compound  symmetry  method  remark  energy per atom referenced to the Pmma structure [meV atom⁻¹]
SiSn  P63mc  r2SCAN  doubtful: it includes the strain energy of another functional's geometry  -369.4
hexagonal ordered Si0.5Ge0.5  P63/mmc  PET-OMAD-S (machine-learned potential)  -  263.9